First-principles data

Calculations on a Na-on-Hf substitution in monoclinic HfO2 (charge -2, spin 1/2, about C1 symmetry, nucleus: Hf with 7 O at 1.98 to 2.28 Å, 4.68 Å from the atom with the most spin) with PBEsol on HSE06 geometries (remark: this charge is never the stable one; the isotropic part lacks core polarization) yield an A_iso(¹⁷⁷Hf) of 3.05 MHz and a dipolar ¹⁷⁷Hf hyperfine coupling constant T (A∥ = a_iso + 2T) of 0.51 MHz.